Calculated properties

Formula & Symmetry & Functional & Seebeck coefficient along a at zero doping and T = 600 K [μV/K] & Seebeck coefficient along a at zero doping and T = 900 K [μV/K] & Intrinsic c-axis thermopower at 600 K [μV/K] & Intrinsic c-axis thermopower at 900 K [μV/K] \\
\hline
Be1 Hg1 Te2 & I-42d, #122 & r2SCAN with spin–orbit coupling & -371 & -280 & 683 & 476 \\